Simulation summary

- Sr2Cu2In in Immm: HSE06 hybrid DFT average DOS within approximately ±0.2 eV of the Fermi level 0.381 states/eV per atom
- SrCaPtAu in F-43m: r2SCAN meta-GGA E_f -0.82 eV/atom
- ordered MgBr0.5I1.5 in Pm, +1.5% uniaxial strain along [010]: DFT-LDA atomic volume 30.8 Å³/atom
- ordered In1.5Al0.5S3 in Cm: DFT-LDA atomic volume 21.5 Å³/atom
- Lu3FeSb in Pm-3m: OFR2 E_f -0.16 eV/atom
- Pt2B in Pnnm: rSCAN calculated VBM–CBM gap 0.00 eV
- AgInSnTe4 in I-4: SCAN+rVV10 hole conductivity effective mass (directional harmonic mean) 0.159 mₑ
- Cs3KH3Br in Pmmm: DFT (PBEsol) (remark: doubtful) hole conductivity effective mass (directional harmonic mean) 1.670 mₑ
- Sn3Si6C in Imm2, at 1 GPa: vdW-DF2 average DOS within approximately ±0.2 eV of the Fermi level 0.140 states/eV per atom
- SrClBr in R-3m, -0.5% biaxial strain in the (11-20) plane: DFT (PBEsol) atomic volume 29.9 Å³/atom
- Sc3WRu4 in P4/mmm: SevenNet-0 (machine-learned potential) arithmetic mean of the Voigt and Reuss shear moduli 41.65 GPa, polycrystalline Young's modulus (Hill) 116.5 GPa, elastic stiffness constant C11 249.8 GPa, elastic stiffness constant C12 169.2 GPa, elastic stiffness constant C13 157.9 GPa, elastic stiffness constant C33 254.6 GPa
- Na6OTe2 in P-3m1: HSE06 hybrid DFT (remark: doubtful: it includes the strain energy of another functional's geometry) E_f -1.08 eV/atom